DFT results

compound & space group & functional & remark & result \\
\hline
AuCuHgSiS$_4$ & I$\bar{4}$ & r2SCAN & - & cell volume per atom 20.5 Å³/atom \\
CaMg$_2$P$_2$ & P$\bar{3}$m1 & PBEsol+D3(BJ) & doubtful: it includes the strain energy of another functional's geometry & E$_{form}$ -0.99 eV per atom \\
CsZnP & P-6m2 & PBEsol & - & theoretical electronic band gap 0.77 eV \\
Mg$_3$SeS$_2$ & Cmcm & r2SCAN & - & volumetric mass density 3.207 g/cm3; average distance from each atom to its closest neighbor 2.608 Å; a 11.15 Å; lattice parameter b 6.432 Å; c-axis lattice parameter 6.237 Å; average nearest-neighbor distance around Se (CN = 6) 2.698 Å \\